Calculated properties

| Formula | Symmetry | Case | Method | Result |
|---|---|---|---|---|
| cubic Li3 Nb1 S4 | #215 | +2.25% biaxial strain in (001), no Poisson relaxation | PET-OMat-S (machine-learned potential) | total energy per atom referenced to zero strain 2.673 meV per atom; mean in-plane stress (negative in compression) 0.636 GPa |
| high quartz (SiO2) | - | uniaxial [1-100] strain of -3% | DFT-PBEsol | total energy per atom referenced to zero strain 4.875 meV per atom; uniaxial normal stress (compression negative) -3.481 GPa |